DFT results

At the EAM (force field) level, TaCoNi2 [Amm2] (+3% biaxial strain parallel to (001), zero out-of-plane strain) shows an energy relative to the unstrained structure of 29.85 meV per atom and an average in-plane stress (tensile positive) of 12.27 GPa.
According to B1WC, chalcopyrite MgSiP2 [I-42d] (-1.5% uniaxial strain parallel to [110]) has a calculated band gap of 2.11 eV. Experimentally, unstrained MgSiP2 (chalcopyrite, I-42d) has a band gap of 2.03 eV.
At the LAK level, MnN2Se2 [P-3m1] (biaxially strained by +3% in the (0001) plane) shows a maximum spin magnetic moment on a single atom of 3.527 Bohr magnetons.
At the CHGNet 0.3.0 (machine-learned potential) level, Ba3MnBi2O9 [P-3m1] shows a volume per atom of 15.7 A^3/atom.
At the GGA-PBEsol level, rutile TaO2 [P42/mnm] (+1.5% uniaxial strain parallel to [100]) shows a DOS near EF (about ±0.2 eV) of 0.395 states/eV per atom, an energy relative to the unstrained structure of 1.202 meV per atom and a uniaxial normal stress (compression negative) of 2.357 GPa.
At the GGA-PBEsol level, WZ GaAs (biaxially strained by +3% in the (11-20) plane) shows a calculated band gap of 0.00 eV. In experiments on unstrained GaAs (F-43m), the band gap is 1.43 eV (bulk).
At the r2SCAN+D3(BJ) level, ordered Na0.5Li0.5TaO3 [R3] (R3 site ordering, fraction of unlike pairs = 46%) shows an energy relative to the R3 ordering with 100% unlike pairs of 34.40 meV per atom.
According to MACE-MPA-0 (machine-learned potential), AgIn3N2Se2 [P-4m2] has a bulk elastic modulus of 72 GPa.